First-principles data

Q: What does r²SCAN give for a dilute Al solute in TiRu3O8 (Immm) (remark: it replaces Ti)?
A: The ΔH_sol at saturation is 0.17 eV and the solute relaxation volume is -3.8 Å³ per solute atom.

Q: What does r²SCAN give for an isolated As solute atom in NiPtSi₂ (P2₁/m) (remark: it replaces Si)?
A: The ΔH_sol at saturation is 0.84 eV and the solute relaxation volume is 3.7 Å³ per solute atom.

Task: estimate the r²SCAN result for an isolated Pt solute atom in SnTeZr (P4/nmm) (remark: it replaces Sn).
Answer: ΔH_sol at saturation 1.13 eV and solute relaxation volume -11.7 Å³ per solute atom

Task: estimate the r²SCAN result for a dilute Al solute in SrPd2Sb2 (P4/nmm) (remark: it replaces Sb).
Answer: ΔH_sol at saturation 0.55 eV and solute relaxation volume -10.4 Å³ per solute atom

Q: What does r2SCAN+rVV10 give for a dilute Al solute in TlEuS2 (R-3m) (remark: it replaces Eu)?
A: The ΔH_sol at saturation is 0.85 eV and the solute relaxation volume is -20.4 Å³ per solute atom.

Task: estimate the r²SCAN result for an isolated Co solute atom in Sb₃SiZr₅ (P6₃/mcm) (remark: it replaces Si).
Answer: ΔH_sol at saturation -0.06 eV, solute relaxation volume -2.5 Å³ per solute atom and impurity moment μ_imp 1.4 μB

Q: What does r²SCAN give for an isolated Ga solute atom in AsSiTa (P4/nmm) (remark: it replaces Si)?
A: The ΔH_sol at saturation is 0.42 eV and the solute relaxation volume is 1.7 Å³ per solute atom.

Task: estimate the r²SCAN result for a dilute Si solute in Ti8CN7 (Fm-3m) (remark: it replaces Ti).
Answer: ΔH_sol at saturation 2.33 eV and solute relaxation volume -3.0 Å³ per solute atom